First-principles data

Zr2Ti3In3 (Immm) by r2SCAN meta-GGA → electric field gradient (EFG) Vzz at zirconium nuclei 1.27 ×10²¹ V/m², ηQ(Zr) 0.36, magnitude of e²qQ/h at the Zr site 5.40 MHz, highest pure quadrupole resonance frequency of zirconium 1.58 MHz
Y4ZrAs5 (I4/m) by r2SCAN meta-GGA → optical absorption per unit volume of a small spherical particle in water between 400 and 700 nm 12 μm²/μm³, optical absorption per unit volume of a small spherical particle in water between 700 and 1350 nm 6.1 μm²/μm³
Ba2YNbO6 (C2/m) by r2SCAN meta-GGA → conduction-band effective mass 0.82 mₑ
NbFeRuAl (F-43m) by r2SCAN meta-GGA → stiffness matrix element C11 417 GPa, stiffness matrix element C12 143 GPa, stiffness matrix element C44 134 GPa
C4H4ClN3 (Cmce) by r²SCAN+rVV10 → E_above_hull 263 meV atom⁻¹, crystal binding energy relative to isolated atoms 4.75 eV/atom, calculated density 1.73 g/cm3
SrRuIrGa2 (I-4m2) by r2SCAN meta-GGA → E_f -0.5 eV/atom
Rb2Ni2US4 (C2/m) by r2SCAN meta-GGA → net spin moment 0.0 μB per atom
BaCu8As4 (I4/m) by r2SCAN meta-GGA → Re εr at 633 nm wavelength 7.2, imaginary part of the relative permittivity at 633 nm 14